Simulation summary

GaMe3 adsorbed on hydroxylated monoclinic HfO2(-111), with 2.3 terminal OH, 2.3 bridging OH and 2.3 H2O per nm², 0.76 intact molecules per nm² | r2SCAN+rVV10 (remark: not checked against measurements; a bond of the surface opens) | adsorbate binding energy Eb (more negative = stronger binding): -1.10 eV
the reaction Al(N(CH3)2)I* → Al(N(CH3)2)* + I* on Al-terminated γ-TiAl(110) | rev-vdW-DF2 (remark: the saddle has no imaginary mode on a rigid slab) | transition-state Al–I bond length for the bond being broken: 3.61 angstrom | q_ads(TS), net Bader charge: -1.18 e | ΔZPE‡ (forward): -0.01 eV
aqueous [ZrCl(OH)(H2O)6]²⁺, dodecahedral, singlet | ωB97M-V/SMD//B3LYP-D4 with no outer waters | Wiberg bond order of the Zr–Cl bond: 0.73 | Wiberg index W_Zr–OH: 0.96 | minimum Zr–water Wiberg bond order: 0.29 | Zr–H₂O Wiberg bond order (highest value): 0.36
melt-quenched amorphous InGaZnO4 (quench rate 270 K/ps), O atom (bonded to 1 Ga and 2 Zn at 1.79 to 1.95 Å), defect-free, melt-quenched sample 7 | LAK on r2SCAN geometries (remark: such values missed their lab check; a learned potential made the glass) | C_Q (e²qQ/h) of ¹⁷O: 4.78 MHz
gaseous NbMe2, name: dimethylniobium | ωB97M-V without VV10//ωB97X-D3(BJ) | dipole moment μ: 0.92 D
organosilicate glass (SiCOH) with two methyl groups to three Si (modelled as Si27C18O45H54), reaction Si-CH3 + HF → Si-F + CH4 of one molecule with one Si-CH3 bond, mean over 3 typical bonds | PBE0-D3(BJ) on r2SCAN+rVV10 geometries (remark: the same calculation in r2SCAN+rVV10 missed its lab check on reaction energies; the glass is a bond-switching model) | E(reacted glass) + E(gas-phase by-product) − E(pristine glass) − E(gas-phase reactant): -1.40 eV
C in Fd-3m, interstitial B, in the lowest form on its migration path | PBEsol (remark: a rival form or path lies close; the same calculation in r2SCAN missed its lab check) | minimum principal component of the elastic dipole tensor, charge state +1, Fermi level at the valence band maximum (positive for expansion): 14.3 eV | median eigenvalue of Pij for q = +1 and EF = Ev (positive = lattice expansion): 23.7 eV | highest principal component of the elastic dipole tensor, P_max (charge state +1, Fermi level at the valence band maximum, positive for expansion of the host): 55.5 eV
gaseous (SiF3)2O, name: hexafluorodisiloxane | PBE0-D3(BJ)//ωB97X-D3(BJ) (remark: this method's mean absolute error is over its lab check's limit; the ion is at best metastable) | AEA: 0.08 eV
Mo(110) with half a monolayer of O adsorbed at three-fold hollows in a (2×1) pattern, surface Mo atom (bonded to 14 Mo, and to N of the adsorbate; 3.3 Å below the adsorbate-free surface's top heavy atom) beside reacted NF3 (split into N (on Mo) and 3 × F (on Mo)), coverage 0.89 × 10¹⁴ cm⁻² | RPBE ΔSCF on r2SCAN+rVV10 geometries (remark: its lab check passed, but had no case like this; other products may be lower) | Mo 3d5/2 core-level binding energy (CLBE, Fermi-level reference, aligned to one measured peak): 228.01 eV | molybdenum 3d5/2 core-electron binding energy shift (ΔCEBE) from the same level in the substrate: 0.12 eV
α-cristobalite SiO2(101) surface with a single-silanol density of 4.9 nm⁻², reaction O-Hf(NEtMe)3* + H2Se → O-Hf(NEtMe)2(SeH)* + HNEtMe (co-reactant's ligand exchange; following O-H* + Hf(NEtMe)4 → O-Hf(NEtMe)3* + HNEtMe; the grafted Hf is bonded to one O and one OH of the surface), surface supercell of 1.63 nm² | ωB97M-V//r2SCAN+rVV10 (remark: r2SCAN+rVV10 missed its lab check on barriers; a lower path may exist; other bonds change too) | activation energy of the reverse reaction starting from the adsorbed products: 1.05 eV
gas-phase ion-pair formation e⁻ + SnEt2Cl → SnEt2⁺ + Cl⁻ + e⁻ | r2SCAN-D4//ωB97X-D3(BJ) (remark: not checked against measurements) | thermodynamic threshold energy at 0 K: 6.92 eV
the reaction CH3CCH* → CH3CC* + H* on Al-terminated Al3Ta(110) | r2SCAN+rVV10//rev-vdW-DF2 (remark: not checked against measurements) | ΔrE for separately adsorbed species: 0.64 eV